DFT results

Within r²SCAN, the (110) KNa2BN2 surface in I4/mmm (outermost layer half a layer of Na, subsurface KBN2, from the bulk band edges) is found to have an ionization potential (IP) of 1.9 eV.
the (110) columbite-type zinc metavanadate surface (outermost layer O, subsurface O and V, from the bulk band edges) was studied in HSE, where its ionization potential (IP) equals 9.5 eV.
The (001) surface of shcherbinaite (vanadia) (outermost layer O, subsurface V, from the bulk band edges) was studied in r2SCAN+rVV10, where its ionization potential (IP) equals 8.9 eV.
The (114) surface of AgAl3As2Te2 in P-4m2 (ending in AlAsTe over AgAl, from the bulk band edges) was studied in HSE, where its ionization potential (IP) equals 5.2 eV.
Within r²SCAN, the (11-1) surface of Cd2Ge2AsP3 in C2 (ending in CdP over Ge, from the bulk band edges) is found to have an ionization potential (IP) of 5.2 eV.
Within r2SCAN+rVV10, the (101) AgCuInGaTe4 surface in I-4 (outermost layer Cu, subsurface Te, from the bulk band edges) is found to have an ionization potential (IP) of 5.0 eV.
Within HSE, the (010) CuInSeS surface in Cc (outermost layer Se, subsurface In, from the bulk band edges) is found to have an ionization potential (IP) of 5.7 eV.
The (001) surface of CaAsO3 in P-1 (ending in O (out of AsO2) over AsO (out of AsO2) and As, from the bulk band edges) was studied in HSE, where its ionization potential (IP) equals 8.5 eV.
Within r2SCAN+rVV10, the (0001) TlTbSe2 surface in R-3m (outermost layer half a layer of Tl, subsurface Se, from the bulk band edges) (remark: 4f levels left out) is found to have an ionization potential (IP) of 3.7 eV.
the (1-10) C12H10Cl3N2Sb surface in P-1 (outermost layer H, subsurface Cl, from the bulk band edges) was studied in r2SCAN+rVV10, where its ionization potential (IP) equals 5.8 eV.
the (110) half-Heusler DyPtSb surface (outermost layer DyPtSb, subsurface DyPtSb, from the bulk band edges) was studied in r²SCAN (remark: 4f levels left out), where its ionization potential (IP) equals 3.8 eV.
the (001) Ti2Si2O7 surface in C2/m (outermost layer O, subsurface Si, from the bulk band edges) was studied in r2SCAN+U, where its ionization potential (IP) equals 9.7 eV.
Within r2SCAN+U+rVV10, the (11-20) surface of RbNiBr3 in P63/mmc (ending in half a plane of RbNiBr over Br, from the bulk band edges) is found to have an ionization potential (IP) of 6.0 eV.
the (110) tetragonal silver indium diselenide surface (outermost layer AgInSe2, subsurface AgInSe2, from the bulk band edges) was studied in r2SCAN+rVV10, where its ionization potential (IP) equals 5.6 eV.
Within HSE, the (110) indium pyrosilicate surface in C2/m (outermost layer 2 O, subsurface In, from the bulk band edges) is found to have an ionization potential (IP) of 8.6 eV.
the (001) BaAg2Te2 surface in Pnma (outermost layer Te, subsurface Ag, from the bulk band edges) was studied in HSE, where its ionization potential (IP) equals 5.4 eV.
Within HSE, the (310) Ca3PI3 surface in I4132 (outermost layer half a layer of Ca2P2I2, subsurface Ca, from the bulk band edges) is found to have an ionization potential (IP) of 5.3 eV.
The (101) surface of BaBiO(BO3) in Pnma (ending in 2 O over O, from the bulk band edges) was studied in r²SCAN, where its ionization potential (IP) equals 6.0 eV.
the (10-10) zinc(II) sulfide surface in P3m1 (outermost layer Zn3S3, subsurface Zn3S3, from the bulk band edges) was studied in r²SCAN, where its ionization potential (IP) equals 6.5 eV. In experiments on ZnS (phase not stated), the ionisation energy is 7.6 eV.
Within r²SCAN, the (111) surface of ZrCoBi in F-43m (ending in Bi over Co, from the bulk band edges) is found to have an ionization potential (IP) of 4.8 eV.
The (111) surface of Na2Mn(SO4)2 in C2/c (ending in Na over O, from the bulk band edges) was studied in HSE, where its ionization potential (IP) equals 6.2 eV.
Within HSE, the (0001) ilmenite LN surface (outermost layer Li, subsurface 3 O, from the bulk band edges) is found to have an ionization potential (IP) of 7.7 eV.
the (311) Sr8N4S surface in F-43m (outermost layer half a layer of Sr, subsurface N, 2 Sr, Sr and Sr, from the bulk band edges) was studied in HSE, where its ionization potential (IP) equals 2.4 eV.
the (11-20) Sr3IrO6 surface in R-3 (outermost layer O (out of SrO2), subsurface 2 Sr, from the bulk band edges) was studied in HSE, where its ionization potential (IP) equals 4.7 eV.